According to MACE-MPA-0 (machine-learned potential), ZrSn2GeO8 (I-4) has a mean atomic volume of 11.3 Å^3/atom. According to PBEsol, ScRhGa5 (P4/mmm) has a mean atomic volume of 16.5 Å^3/atom. According to WC, ordered Cd0.5Zn0.5SnAs2 (I-4) (6 GPa) has a mean atomic volume of 24.3 Å^3/atom. At the HSE06 level, RbK3S2 (P-4m2) shows a mean atomic volume of 35.5 Å^3/atom. At the PET-OMat-S (machine-learned potential) level, Ir6WZr (P4/mmm) shows a mean atomic volume of 15.3 Å^3/atom. According to rVV10, ordered Hf0.2Ti0.8S0.8Se1.2 (P3m1) has a mean atomic volume of 21.9 Å^3/atom. According to HSE06, Zn4HgCdTe6 (P3m1) has a mean atomic volume of 31.1 Å^3/atom. According to HISS, VTi3C2Si2 (Pmm2) has a mean atomic volume of 12.9 Å^3/atom. According to PBEsol, chalcopyrite CdSiAs2 (I-42d) (+2% (100) biaxial strain) has a mean atomic volume of 24.1 Å^3/atom. According to r2SCAN+D3(BJ)-ATM, SrCaSb2N2 (Pm) has a mean atomic volume of 22.1 Å^3/atom. At the r2SCAN+D3(BJ) level, Pt4HfSe9Te (P3m1) (+1.6% (0001) biaxial strain) shows a mean atomic volume of 22.4 Å^3/atom. At the r2SCAN+D3(BJ) level, ordered HgBr1.5I0.5 (Cm) (2 GPa) shows a mean atomic volume of 30.2 Å^3/atom. At the vdW-DF2 level, SnZn4Sb (P4/mmm) shows a mean atomic volume of 26.1 Å^3/atom. According to r2SCAN+rVV10, VFe4AlSi2 (R-3m) (-2.25% biaxial strain in the (10-10) plane) has a mean atomic volume of 10.3 Å^3/atom. At the r2SCAN level, Ti2SiGe3 (C2) shows a mean atomic volume of 15.3 Å^3/atom. At the GFN1-xTB (tight binding) level, Ga3PAs2 (P3m1) (+0.5% axial strain in the [0001] direction) shows a mean atomic volume of 23.5 Å^3/atom.